Q: What does r2SCAN meta-GGA give for Li2TlLaO4 (I-42m)?
A: The average Bader volume of Li is 3.2 Å^3, the average Bader volume of Tl is 17.2 Å^3, the average Bader volume of La is 18.9 Å^3 and the average Bader volume of O is 15.3 Å^3.

Task: estimate the r2SCAN meta-GGA result for Mn$_{5}$Ge$_{2}$ (Ibam).
Answer: average Bader volume of Mn 12.7 Å^3 and average Bader volume of Ge 19.2 Å^3

Q: What does r2SCAN meta-GGA give for Rh2PdB2 (Cc)?
A: The average Bader volume of Rh is 14.7 Å^3, the average Bader volume of Pd is 14.6 Å^3 and the average Bader volume of B is 6.4 Å^3.

Q: What does r2SCAN meta-GGA give for Sr6V9O2S22 (P-1)?
A: The average Bader volume of Sr is 18.8 Å^3, the average Bader volume of V is 9.0 Å^3, the average Bader volume of O is 16.2 Å^3 and the average Bader volume of S is 26.3 Å^3.